First-principles data

tetragonal ordered Ba0.75Sr0.25In in P4/mmm by r2SCAN -> average net Bader charge per Ba atom 1.13 e, average net Bader charge per Sr atom 1.29 e, average net Bader charge per In atom -1.17 e
tetragonal Y5IrCu4 in P4/mmm by r2SCAN -> average net Bader charge per Y atom 1.55 e, average net Bader charge per Ir atom -1.99 e, average net Bader charge per Cu atom -1.45 e
orthorhombic Sr2InGaSe5 in Cmc21 by r²SCAN+rVV10 -> average net Bader charge per Sr atom 1.52 e, average net Bader charge per In atom 1.22 e, average net Bader charge per Ga atom 1.06 e, average net Bader charge per Se atom -1.07 e
IrGa3 in P42/mnm by r2SCAN -> average net Bader charge per Ir atom -1.30 e, average net Bader charge per Ga atom 0.43 e
monoclinic NiIrBi6 in C2/m by r²SCAN+rVV10 -> average net Bader charge per Ni atom -0.23 e, average net Bader charge per Ir atom -0.82 e, average net Bader charge per Bi atom 0.18 e
orthorhombic CaLaZn4 in Imm2 by r2SCAN -> average net Bader charge per Ca atom 1.36 e, average net Bader charge per La atom 1.32 e, average net Bader charge per Zn atom -0.67 e
orthorhombic Ba2SrTe3 in Immm by r²SCAN+rVV10 -> average net Bader charge per Ba atom 1.41 e, average net Bader charge per Sr atom 1.50 e, average net Bader charge per Te atom -1.44 e
monoclinic La2Ni2Al in C2/c by r2SCAN -> average net Bader charge per La atom 1.15 e, average net Bader charge per Ni atom -1.24 e, average net Bader charge per Al atom 0.20 e
Zr4FeZn in P4/mcc by r2SCAN -> average net Bader charge per Zr atom 0.71 e, average net Bader charge per Fe atom -1.58 e, average net Bader charge per Zn atom -1.27 e
monoclinic LaCu11Al in C2/m by r2SCAN -> average net Bader charge per La atom 1.53 e, average net Bader charge per Cu atom -0.28 e, average net Bader charge per Al atom 1.58 e
orthorhombic Y2ZnS in Cmcm by r2SCAN -> average net Bader charge per Y atom 1.61 e, average net Bader charge per Zn atom -1.52 e, average net Bader charge per S atom -1.70 e
monoclinic Cr2TiO5 in C2/c by r²SCAN+U -> average net Bader charge per Cr atom 1.88 e, average net Bader charge per Ti atom 2.39 e, average net Bader charge per O atom -1.23 e